Calculated properties

In the lab, Tl (P63/mmc) shows a work function of 3.68 eV (photoelectric). Within WC, a Tl(11-20) slab (P6_3/mmc) (5.2 Å thick film) is found to have an electron work function of 3.75 eV.

Within PBEsol, the (100) surface of TaSiAs (P4/nmm) (5.2 Å film) is found to have an electron work function of 4.70 eV.